compound, symmetry, system, functional, result
Pt6SnSb (platinum tin antimonide), P4/mmm, Mössbauer hyperfine parameters of 121Sb, r2SCAN meta-GGA, δ(Sb) relative to InSb 0.91 mm/s; signed quadrupole coupling constant (QCC) of Sb -0.88 mm/s; V_zz(Sb) 2.00 ×10²¹ V/m²; EFG asymmetry (Sb) 0.00
Ti4C2SbSe, P-6m2, Mössbauer hyperfine parameters of 121Sb, r2SCAN meta-GGA, δ(Sb) relative to InSb -0.12 mm/s; signed quadrupole coupling constant (QCC) of Sb 11.35 mm/s; V_zz(Sb) -25.9 ×10²¹ V/m²; EFG asymmetry (Sb) 0.00
Na2RbSbBr6, R3, Mössbauer hyperfine parameters of 121Sb, r²SCAN+rVV10, δ(Sb) relative to InSb -9.59 mm/s; signed quadrupole coupling constant (QCC) of Sb 0.88 mm/s; V_zz(Sb) -2.00 ×10²¹ V/m²; EFG asymmetry (Sb) 0.00
Eu2Ba2Sb2O, I4/mmm, Mössbauer hyperfine parameters of 121Sb, r²SCAN+rVV10, δ(Sb) relative to InSb 1.50 mm/s; signed quadrupole coupling constant (QCC) of Sb 0.32 mm/s; V_zz(Sb) -0.74 ×10²¹ V/m²; EFG asymmetry (Sb) 0.00
Pd2BaSbP, I4/mmm, Mössbauer hyperfine parameters of 121Sb, r2SCAN meta-GGA, δ(Sb) relative to InSb 0.87 mm/s; signed quadrupole coupling constant (QCC) of Sb -7.13 mm/s; V_zz(Sb) 16.3 ×10²¹ V/m²; EFG asymmetry (Sb) 0.00
CdPtSbO6, P-31c, 121Sb Mössbauer spectrum, r2SCAN meta-GGA, δ(Sb) relative to InSb 6.71 mm/s; signed quadrupole coupling constant (QCC) of Sb -3.37 mm/s; V_zz(Sb) 7.69 ×10²¹ V/m²; EFG asymmetry (Sb) 0.00
Ac4SbBr5, C2/m, Mössbauer hyperfine parameters of 121Sb, r²SCAN+rVV10, δ(Sb) relative to InSb 1.39 mm/s; signed quadrupole coupling constant (QCC) of Sb 2.53 mm/s; V_zz(Sb) -5.77 ×10²¹ V/m²; EFG asymmetry (Sb) 0.86
Ba5Bi5Sb2, C2/m, 121Sb Mössbauer spectrum, r²SCAN+rVV10, δ(Sb) relative to InSb -1.85 mm/s; signed quadrupole coupling constant (QCC) of Sb 18.39 mm/s; V_zz(Sb) -41.9 ×10²¹ V/m²; EFG asymmetry (Sb) 0.54
ScRh2Sb (scandium rhodium antimonide), Fm-3m, Mössbauer hyperfine parameters of 121Sb, r2SCAN meta-GGA, δ(Sb) relative to InSb 3.17 mm/s; signed quadrupole coupling constant (QCC) of Sb 0.00 mm/s
LaSbO4, I4_1/a, Mössbauer hyperfine parameters of 121Sb, r2SCAN meta-GGA, δ(Sb) relative to InSb 6.52 mm/s; signed quadrupole coupling constant (QCC) of Sb -3.08 mm/s; V_zz(Sb) 7.03 ×10²¹ V/m²; EFG asymmetry (Sb) 0.00
Ti3SbS8, R-3m, Mössbauer hyperfine parameters of 121Sb, r²SCAN+rVV10, δ(Sb) relative to InSb -1.44 mm/s; signed quadrupole coupling constant (QCC) of Sb 1.64 mm/s; V_zz(Sb) -3.74 ×10²¹ V/m²; EFG asymmetry (Sb) 0.01
FeSrSbO5, C2/c, Mössbauer hyperfine parameters of 121Sb, r2SCAN meta-GGA, δ(Sb) relative to InSb 8.32 mm/s; signed quadrupole coupling constant (QCC) of Sb -0.60 mm/s; V_zz(Sb) 1.37 ×10²¹ V/m²; EFG asymmetry (Sb) 0.53
Hf2ZnSb (hafnium zinc antimonide), P2_1/m, Mössbauer hyperfine parameters of 121Sb, r2SCAN meta-GGA, δ(Sb) relative to InSb 2.43 mm/s; signed quadrupole coupling constant (QCC) of Sb 2.08 mm/s; V_zz(Sb) -4.73 ×10²¹ V/m²; EFG asymmetry (Sb) 0.85
NH4Sb4F13, I-4, Mössbauer hyperfine parameters of 121Sb, r2SCAN meta-GGA, δ(Sb) relative to InSb -6.81 mm/s; signed quadrupole coupling constant (QCC) of Sb 16.01 mm/s; V_zz(Sb) -36.5 ×10²¹ V/m²; EFG asymmetry (Sb) 0.08
Mg2Ni3Sb (magnesium nickel antimonide), R-3m, Mössbauer hyperfine parameters of 121Sb, r2SCAN meta-GGA, δ(Sb) relative to InSb 2.70 mm/s; signed quadrupole coupling constant (QCC) of Sb 5.10 mm/s; V_zz(Sb) -11.6 ×10²¹ V/m²; EFG asymmetry (Sb) 0.00
MnSbSe, P2_1/c, Mössbauer hyperfine parameters of 121Sb, r2SCAN meta-GGA, δ(Sb) relative to InSb -2.03 mm/s; signed quadrupole coupling constant (QCC) of Sb -20.31 mm/s; V_zz(Sb) 46.3 ×10²¹ V/m²; EFG asymmetry (Sb) 0.22